monoclinic ZrSn₂S₅Se in Cm, No. 8 / HISS / effective mass of electrons 0.86 m_0
rhombohedral ScSbSe₃ in R3m, No. 160 / r2SCAN+D3(BJ) (remark: doubtful) / effective mass of electrons 0.73 m_0
triclinic Pb₂CdS₂Se in P1, No. 1 / HSE (remark: doubtful) / effective mass of electrons 0.26 m_0
Ag2Al2Se3S in C2 / WC / effective mass of electrons 0.15 m_0
tetragonal KHI₂ in I4/mcm, No. 140 / vdW-DF3-opt1 / effective mass of electrons 0.80 m_0
Sr7CaNi2S12 in R32 / GGA-PBEsol / effective mass of electrons 0.65 m_0
Sr2ZnPBi in P21/m / r²SCAN / effective mass of electrons 0.53 m_0
α-zirconium nitride chloride / r2SCAN+rVV10 (remark: doubtful) / effective mass of electrons 0.54 m_0
monoclinic ZrSn₄S₁₀ in C2/m, No. 12 / DFT-LDA (remark: doubtful) / effective mass of electrons 1.33 m_0
Y2Ni2O5 in P42/m / r2SCAN+rVV10 / effective mass of electrons 2.31 m_0
CrSeI in P21/m, sheet, 2 layers / r²SCAN (remark: doubtful) / effective mass of electrons 0.47 m_0
K2MgGeSe4 in I-42m / SCAN / effective mass of electrons 0.60 m_0